Calculated properties

orthorhombic LiPb2Br6 (No. 58) by r2SCAN+rVV10 → interband imaginary permittivity ε″ at 0.5 eV 4.1, interband imaginary permittivity ε″ at 0.75 eV 0.65, interband imaginary permittivity ε″ at 1 eV 1.8, interband imaginary permittivity ε″ at 1.25 eV 2.5, interband imaginary permittivity ε″ at 1.5 eV 2.0, interband imaginary permittivity ε″ at 2 eV 1.6
Ti4AsPN2 (P-6m2) by DFT-r2SCAN → interband imaginary permittivity ε″ at 0.5 eV 62, interband imaginary permittivity ε″ at 0.75 eV 51, interband imaginary permittivity ε″ at 1 eV 38, interband imaginary permittivity ε″ at 1.25 eV 31, interband imaginary permittivity ε″ at 1.5 eV 29, interband imaginary permittivity ε″ at 2 eV 23
Y2ThSi4 (Immm) by DFT-r2SCAN → interband imaginary permittivity ε″ at 3 eV 12, interband imaginary permittivity ε″ at 5 eV 8.6
trigonal Sc2Pd4In3 (No. 164) by DFT-r2SCAN → interband imaginary permittivity ε″ at 0.5 eV 48, interband imaginary permittivity ε″ at 0.75 eV 26, interband imaginary permittivity ε″ at 1 eV 28, interband imaginary permittivity ε″ at 1.25 eV 28, interband imaginary permittivity ε″ at 1.5 eV 18, interband imaginary permittivity ε″ at 2 eV 11
monoclinic Sr3Ir2C (No. 15) by DFT-r2SCAN → interband imaginary permittivity ε″ at 3 eV 8.0, interband imaginary permittivity ε″ at 5 eV 4.7
monoclinic ScZr2As3 (No. 12) by DFT-r2SCAN → interband imaginary permittivity ε″ at 0.5 eV 41, interband imaginary permittivity ε″ at 0.75 eV 25, interband imaginary permittivity ε″ at 1 eV 16, interband imaginary permittivity ε″ at 1.25 eV 14, interband imaginary permittivity ε″ at 1.5 eV 12, interband imaginary permittivity ε″ at 2 eV 10
CsCl-type LuPd by DFT-r2SCAN → interband imaginary permittivity ε″ at 3 eV 4.8, interband imaginary permittivity ε″ at 5 eV 9.5
tetragonal NdMg12 (No. 139) by DFT-r2SCAN → interband imaginary permittivity ε″ at 3 eV 6.1, interband imaginary permittivity ε″ at 5 eV 1.1